DFT results

TiFeCuSb (titanium iron copper antimonide) in F-43m, No. 216 was studied in r²SCAN, where its shear modulus equals 22.4 GPa and its Young's modulus equals 63.4 GPa. Ba24Sb7(BO3)8Cl in Cm was studied in HSEsol, where its volume equals 24.1 Å³ per atom.